Simulation summary

Q: What does SevenNet-l3i5 (machine-learned potential) give for Cs1 K2 S2 Tl1 (Pmn21) (remark: doubtful: the cell and its end members may not have kept one structure)?
A: The mixing enthalpy with respect to Pnma CsKS and Pnma TlKS is -7.511 meV per atom.